a-Ga-Zn-O (cation ratio Ga:Zn = 5:1), Ga atom (neighbours O at 1.81, 1.83 and 1.83 Å; H at 1.62 Å; nearest metal Ga at 2.93 Å; 1.62 Å from the defect) at an O vacancy holding one H (charge +1; as H on metal; the missing O was bonded to 3 Ga; nearest metals Ga at 1.6 Å, Ga at 1.9 Å, Ga at 2.3 Å, Ga at 3.2 Å and Ga at 3.6 Å) by LAK on r²SCAN geometries (remark: such values missed their lab check; a learned potential made the glass; includes a lasting rearrangement of the glass) → ⁷¹Ga quadrupolar coupling constant C_Q -15.5 MHz, EFG asymmetry parameter η 0.83
a-In-Ga-O (cation ratio In:Ga = 1:1), Ga atom (with a share of the trapped electrons; neighbours O at 1.91, 1.95 and 2.02 Å; nearest metal In at 2.67 Å; 4.46 Å from the defect) at interstitial H (charge -1; as a hydroxyl; nearest metals Ga at 2.3 Å, Ga at 2.5 Å, In at 2.5 Å, In at 3.2 Å and In at 3.2 Å) by LAK on r²SCAN geometries (remark: such values missed their lab check; a learned potential made the glass; metals trap two of the electrons, and in HSE06 such forms are almost never as stable as charge +1; includes a lasting rearrangement of the glass) → ⁷¹Ga quadrupolar coupling constant C_Q -23.3 MHz, EFG asymmetry parameter η 0.81
a-InGaZnO (In:Ga:Zn = 3:2:1), Ga atom (bonded to 5 O; 3.20 Å from the defect) at interstitial H (charge -1; as H on metal; nearest metals In at 1.9 Å, In at 2.2 Å, In at 2.7 Å, In at 2.8 Å and Ga at 2.9 Å) by LAK on r²SCAN geometries (remark: such values missed their lab check; a learned potential made the glass; usually not the lowest form at this charge) → ⁷¹Ga quadrupolar coupling constant C_Q 15.5 MHz
a-In-Ga-O (cation ratio In:Ga = 1:5), Ga atom (bonded to 4 O at 1.84 to 1.89 Å) (the highest in coupling of 3 such), defect-free, quenched sample 3 by LAK on r²SCAN geometries (remark: such values missed their lab check; a learned potential made the glass) → ⁷¹Ga quadrupolar coupling constant C_Q 12.7 MHz
a-In-Ga-O (cation ratio In:Ga = 1:2), Ga atom (bonded to 5 O; 3.18 Å from the defect) at interstitial H (charge -1; as H on metal; nearest metals Ga at 1.6 Å, Ga at 2.0 Å, Ga at 2.9 Å, Ga at 3.0 Å and In at 3.1 Å) by HSE06 on r²SCAN geometries (remark: such values missed their lab check; a learned potential made the glass; usually not the lowest form at this charge; the sign means little, as η is near 1) → ⁷¹Ga quadrupolar coupling constant C_Q -9.7 MHz
a-Ga-Zn-O (cation ratio Ga:Zn = 1:1), Ga atom (bonded to 4 O; 3.79 Å from the defect) at an O vacancy holding one H (charge -1; as H on metal; the missing O was bonded to 2 Ga and 1 Zn; nearest metals Zn at 1.7 Å, Ga at 1.9 Å, Zn at 2.5 Å, Zn at 3.0 Å and Ga at 3.1 Å) by HSE06 on r²SCAN geometries (remark: such values missed their lab check; a learned potential made the glass; metals trap two of the electrons; includes a lasting rearrangement of the glass; the sign means little, as η is near 1) → ⁷¹Ga quadrupolar coupling constant C_Q -19.0 MHz
a-Ga-Zn-O (cation ratio Ga:Zn = 2:1), Ga atom (bonded to 4 O at 1.83 to 1.92 Å), defect-free, quenched sample 5 by LAK on r²SCAN geometries (remark: such values missed their lab check; a learned potential made the glass) → ⁷¹Ga quadrupolar coupling constant C_Q -24.5 MHz
a-InGaZnO (In:Ga:Zn = 1:4:1), Ga atom (bonded to 4 O at 1.85 to 1.86 Å), defect-free, quenched sample 8 by r²SCAN with semicore states (remark: such values missed their lab check; a learned potential made the glass) → ⁷¹Ga quadrupolar coupling constant C_Q -13.0 MHz
a-InGaZnO (In:Ga:Zn = 1:2:1), Ga atom (bonded to 5 O; 2.77 Å from the defect) (the lower in coupling of 2 such) at interstitial H (charge +1; as a hydroxyl; nearest metals Ga at 2.3 Å, In at 2.6 Å, Ga at 2.8 Å, Ga at 2.8 Å and Ga at 2.9 Å) by LAK on r²SCAN geometries (remark: such values missed their lab check; a learned potential made the glass) → ⁷¹Ga quadrupolar coupling constant C_Q -21.6 MHz
a-InGaZnO (In:Ga:Zn = 2:3:1), Ga atom (bonded to 5 O; 3.78 Å from the defect) at interstitial H (charge -1; as H on metal; nearest metals Zn at 1.7 Å, Zn at 2.0 Å, In at 2.4 Å, In at 2.8 Å and Ga at 3.6 Å) by LAK on r²SCAN geometries (remark: such values missed their lab check; a learned potential made the glass; usually not the lowest form at this charge; includes a lasting rearrangement of the glass) → ⁷¹Ga quadrupolar coupling constant C_Q -12.6 MHz
a-InGaZnO (In:Ga:Zn = 1:1:2), Ga atom (neighbours O at 1.83, 1.86 and 1.88 Å; H at 1.61 Å; nearest metal Ga at 3.05 Å; 1.61 Å from the defect) at an O vacancy holding two H (charge 0; as two H on metals; the missing O was bonded to 1 Ga and 2 Zn; nearest metals Ga at 1.9 Å, Zn at 1.9 Å, Zn at 2.1 Å, Zn at 3.1 Å and Ga at 3.3 Å) by DFT (r2SCAN) (remark: such values missed their lab check; a learned potential made the glass) → ⁷¹Ga quadrupolar coupling constant C_Q -18.8 MHz, EFG asymmetry parameter η 0.55
amorphous Ga-Zn oxide (Ga:Zn = 1:2), Ga atom (bonded to 6 O; 3.75 Å from the defect) at an O vacancy holding two H (charge +2; as one H on metal and a hydroxyl; the missing O was bonded to 2 Ga and 1 Zn; nearest metals Ga at 1.9 Å, Ga at 1.9 Å, Ga at 2.9 Å, Zn at 3.0 Å and Zn at 3.3 Å) by DFT (r2SCAN) (remark: such values missed their lab check; a learned potential made the glass) → ⁷¹Ga quadrupolar coupling constant C_Q -27.1 MHz, EFG asymmetry parameter η 0.52